compound; space group; case; functional; result
rutile VO2; P42/mnm; -; PW91; net magnetic moment 0.33 μB per atom
Cr2CN; R-3m; spins alternating (11-20) planes; AM05; "density of states within about 0.2 eV of the Fermi level 1.000 states/eV per atom; largest spin moment on one atom 1.397 μB"